Simulation summary

r²SCAN gives Ti<sub>3</sub>NbIr<sub>4</sub>Co<sub>4</sub> (space group Imm2) an avg. distance from Ti to its 11 NNs of 2.628 angstrom. r²SCAN predicts that Ta<sub>2</sub>TiCr<sub>3</sub>P<sub>3</sub> (space group Amm2) has an avg. distance from Ti to its 11 NNs of 2.665 angstrom. GGA-PBEsol predicts that Ti<sub>3</sub>Pt<sub>2</sub>Ni (space group P2<sub>1</sub>/m) has an avg. distance from Ti to its 11 NNs of 2.752 angstrom.